fcc Cu Σ5(210)[001] symmetric tilt grain boundary with substitutional Cl, one Cl atom per 0.14 nm² of boundary, pulled along its normal at 0 K with the lateral lattice held, 30-site bicrystal 3.6 Å across at its narrowest with boundaries 12 Å apart, strain counted from the clean bicrystal's length, tension positive; RPBE; normal stress (at 0% strain) -9.6 GPa; normal stress (at 3% strain) -9.0 GPa; normal stress (at 6% strain) -5.9 GPa; normal stress (at 9% strain) -3.4 GPa; normal stress (at 12% strain) -2.9 GPa; normal stress (at 15% strain) -0.3 GPa